compound  space group  system  method  result
LuBrI₂  P2₁/m  -  PBEsol  E_form -1.66 eV atom⁻¹
Al₂TeSe₄  I4/m  -  PBEsol  mean atomic volume 25.1 Å^3/atom
In₃Ga₂P₄Sb  Cm  +2.25% shear strain between [100] and [010]  HSE06  lowest zone-centre optic mode frequency (negative when imaginary) 60.70 cm⁻¹
MgCd₂HgSe₄  Amm2  -  MGGAC  effective mass of electrons 0.14 mₑ
In2CF2  P-3m1  -  PBEsol  lowest zone-centre optic mode frequency (negative when imaginary) 112.3 cm⁻¹
CuAuSn  I4/mmm  +1% biaxial strain in the (001) plane  PBEsol  D(E) averaged from about 0.2 eV below to about 0.2 eV above EF 0.296 states/eV per atom; E_strain 1.221 meV atom⁻¹; half-trace of the in-plane stress tensor (compression negative) 0.979 GPa
K₂NaP  F4̄3m  -  MACE-MPA-0 (machine-learned potential)  mean atomic volume 26.9 Å^3/atom
Ti₇AlN₂  Fm3̄m  -  PBEsol  Poisson's ratio (Voigt–Reuss–Hill average) 0.295; aggregate compressional wave velocity VP 7.797 km/s; speed of sound (shear waves, polycrystal) 4.205 km/s; ΘD (elastic) 581.8 K